Calculated properties

formula	symmetry	case	theory	remark	result
beta-Ga2O3	-	H interstitial defect complexed with substitutional C on the O site, on the O site with 3 Ga neighbours at a mean 1.91 Å, net spin 0 μB at charge +1 and 1 μB at charge 0, in a metastable form at charge +1	r²SCAN	a lower electronic state was found; one charge is never the lowest (negative U); one vibration describes it poorly; from an extrapolated curve; such barriers missed their lab check, and real ones can be far lower	Marcus barrier for electron capture in charge state +1 0.16 eV
rutile TiO2	-	substitutional Pt on the Ti site, net spin 0 μB at charge 0 and 1 μB at charge -1	DD-r²SCAN	depends on the cell's size; the host also self-traps holes; from an extrapolated curve; such barriers missed their lab check, and real ones can be far lower	nonradiative hole capture barrier in the Marcus approximation, charge state -1 before capture 1.88 eV
diamond cubic Si	Fd-3m	interstitial Si complexed with an As substitutional, net spin 0 μB at charge +1 and 1 μB at charge 0	HSE	it has rearranged away from the named sites; the carrier moves to other atoms on the way, and a lower barrier may exist; one vibration describes it poorly; such barriers missed their lab check, and real ones can be far lower	Marcus barrier for electron capture in charge state +1 0.16 eV
wurtzite AlN	P63mc	Na on Al's site, net spin 1 μB at charge -1 and 0 μB at charge -2	r²SCAN	such barriers missed their lab check, and real ones can be far lower	nonradiative hole capture barrier in the Marcus approximation, charge state -2 before capture 0.39 eV
sapphire (Al2O3)	-	O vacancy complexed with substitutional Ge on the Al site, net spin 0 μB at charge +3 and 1 μB at charge +2, in a metastable form at charge +2	r²SCAN	one charge is never the lowest (negative U); the pair isn't bound at some charges; such barriers missed their lab check, and real ones can be far lower	Marcus barrier for electron capture in charge state +3 2.12 eV; Eb,p (classical, CC diagram, q = +2 before capture) 0.03 eV; nonradiative hole capture barrier in the Marcus approximation, charge state +2 before capture 0.02 eV
HfZrO4	Pc	N interstitial defect, net spin 0 μB at charge +3 and 1 μB at charge +2, in a metastable form at charge +3	HSE	other motions may carry the capture; such barriers missed their lab check, and real ones can be far lower	Marcus barrier for electron capture in charge state +3 1.60 eV
bixbyite In2O3	Ia-3	O vacancy complexed with substitutional Hf on the In site, on the In site with 6 O neighbours at a mean 2.19 Å, net spin 1 μB at charge +2 and 0 μB at charge +1	r²SCAN	the pair isn't bound at some charges; the host also self-traps holes; from an extrapolated curve; such barriers missed their lab check, and real ones can be far lower	nonradiative hole capture barrier in the Marcus approximation, charge state +1 before capture 0.58 eV
4H-SiC	-	C vacancy complexed with substitutional N on the C site, on the hexagonal site of C and the quasi-cubic site of C, net spin 0 μB at charge +1 and 1 μB at charge 0, in a metastable form at charge 0	r²SCAN	the carrier changes its orbital on the way; such barriers missed their lab check, and real ones can be far lower	Marcus barrier for electron capture in charge state +1 0.03 eV; Eb,p (classical, CC diagram, q = 0 before capture) 0.84 eV; nonradiative hole capture barrier in the Marcus approximation, charge state 0 before capture 0.53 eV
rock-salt MgO	-	substitutional Co on the Mg site, net spin 0 μB at charge +1 and 1 μB at charge 0, in a metastable form at charge 0	DD-r²SCAN	the spin is unsure; a lower electronic state was found; a real capture probably passes through an excited state; such barriers missed their lab check, and real ones can be far lower	Marcus barrier for electron capture in charge state +1 2.06 eV; Eb,p (classical, CC diagram, q = 0 before capture) 0.27 eV; nonradiative hole capture barrier in the Marcus approximation, charge state 0 before capture 0.18 eV
hexagonal La2O3	-	substitutional Fe on the La site, net spin 5 μB at charge 0 and 4 μB at charge -1	r²SCAN	the carrier changes its orbital on the way; one vibration describes it poorly; such barriers missed their lab check, and real ones can be far lower	Marcus barrier for electron capture in charge state 0 0.01 eV
low quartz (SiO2)	-	substitutional Sn on the Si site complexed with substitutional S on the O site, net spin 0 μB at charge 0 and 1 μB at charge -1	DD-r²SCAN	one vibration describes it poorly; other motions may carry the capture; such barriers missed their lab check, and real ones can be far lower	Marcus barrier for electron capture in charge state 0 0.05 eV
monoclinic HfO2	P21/c	N interstitial defect complexed with substitutional Ti on the Hf site, net spin 1 μB at charge 0 and 0 μB at charge -1	DD-r²SCAN	one charge is never the lowest (negative U); the host also self-traps holes; such barriers missed their lab check, and real ones can be far lower	nonradiative hole capture barrier in the Marcus approximation, charge state -1 before capture 0.34 eV
zinc-blende GaAs	-	As vacancy complexed with substitutional O on the As site, net spin 1 μB at charge +1 and 0 μB at charge 0, in a metastable form at charge +1	DD-r²SCAN	one charge is never the lowest (negative U); other motions may carry the capture; one vibration describes it poorly; from an extrapolated curve; such barriers missed their lab check, and real ones can be far lower	Marcus barrier for electron capture in charge state +1 0.20 eV
rutile GeO2	P42/mnm	Au on Ge's site, net spin 0 μB at charge +1 and 1 μB at charge 0, in a metastable form at charge 0	HSE	the carrier changes its orbital on the way; such barriers missed their lab check, and real ones can be far lower	Marcus barrier for electron capture in charge state +1 0.09 eV; Eb,p (classical, CC diagram, q = 0 before capture) 0.19 eV; nonradiative hole capture barrier in the Marcus approximation, charge state 0 before capture 0.17 eV
cubic diamond (C)	-	Mg substitutional, net spin 3 μB at charge +1 and 2 μB at charge 0	DD-r²SCAN	such barriers missed their lab check, and real ones can be far lower	nonradiative hole capture barrier in the Marcus approximation, charge state 0 before capture 2.41 eV
3C-GaP	-	P vacancy, net spin 1 μB at charge +2 and 0 μB at charge +1	r²SCAN	one charge is never the lowest (negative U); one charge would lose its carrier to a band; from an extrapolated curve; such barriers missed their lab check, and real ones can be far lower	nonradiative hole capture barrier in the Marcus approximation, charge state +1 before capture 0.23 eV
beta-Si3N4	-	substitutional C on the Si site complexed with substitutional C on the Si site, net spin 0 μB at charge -2 and 1 μB at charge -3, in a metastable form at charge -2	HISS	it has rearranged away from the named sites; one charge is never the lowest (negative U); other motions may carry the capture; the carrier changes its orbital on the way; one vibration describes it poorly; such barriers missed their lab check, and real ones can be far lower	nonradiative hole capture barrier in the Marcus approximation, charge state -3 before capture 0.42 eV
Si2N2O	Cmc21	substitutional Sb on the Si site, net spin 0 μB at charge +1 and 1 μB at charge 0	DD-r²SCAN	other motions may carry the capture; such barriers missed their lab check, and real ones can be far lower	Marcus barrier for electron capture in charge state +1 0.57 eV
InGaZnO4	P2/m	H interstitial defect complexed with an In vacancy, with its cations ordered, on the In site with 6 O neighbours at a mean 2.19 Å, net spin 2 μB at charge +2 and 1 μB at charge +1	HSE	the same atoms are lower as another defect; one vibration describes it poorly; from an extrapolated curve; such barriers missed their lab check, and real ones can be far lower	Marcus barrier for electron capture in charge state +2 0.04 eV; nonradiative hole capture barrier in the Marcus approximation, charge state +1 before capture 0.14 eV
diamond-cubic Ge	Fd-3m	C substitutional complexed with a Bi substitutional, net spin 1 μB at charge 0 and 0 μB at charge -1	HISS	such barriers missed their lab check, and real ones can be far lower	Marcus barrier for electron capture in charge state 0 0.00 eV; nonradiative hole capture barrier in the Marcus approximation, charge state -1 before capture 1.09 eV
zinc-blende ZnTe	-	H interstitial defect, net spin 1 μB at charge 0 and 0 μB at charge -1	DD-r²SCAN	one charge is never the lowest (negative U); one vibration describes it poorly; from an extrapolated curve; such barriers missed their lab check, and real ones can be far lower	Marcus barrier for electron capture in charge state 0 0.02 eV; Eb,p (classical, CC diagram, q = -1 before capture) 0.07 eV; nonradiative hole capture barrier in the Marcus approximation, charge state -1 before capture 0.07 eV